Calculated properties

[HSE06+D3(BJ)] V2Zr2SSe7 [P3m1]: total magnetic moment per atom = 0.17 μB/atom
[LDA (VWN)] CoSb2O6 (cobalt antimonate) [P-31m]: total magnetic moment per atom = 0.33 μB/atom
[r2SCAN meta-GGA] Sr2NiO2ClI [I4mm]: total magnetic moment per atom = 0.17 μB/atom
[r2SCAN meta-GGA] Fe8Ti3Mg [R3m] (remark: doubtful): total magnetic moment per atom = 1.16 μB/atom
[DFT-LDA] ZrVS2Se2 [C2/m]: total magnetic moment per atom = 0.17 μB/atom
[rev-vdW-DF2] BiFeO3 (BFO) [P4mm], +1.2% axial strain in the [110] direction: total magnetic moment per atom = 0.00 μB/atom; vs measured: BiFeO3 (perovskite): saturation moment per atom = 0.01 μB (in a saturating field, 5 K, weak ferromagnetism of canted antiferromagnet, epitaxial film, SQUID magnetometry)
[MS2] PdPtFe6 [Fm-3m], +1% axial strain in the [001] direction: total magnetic moment per atom = 2.22 μB/atom
[DFT-LDA] CuFeAg2P2O8 [P-4], lattice fixed to that of Ag2FeCuAs2O8: total magnetic moment per atom = 0.32 μB/atom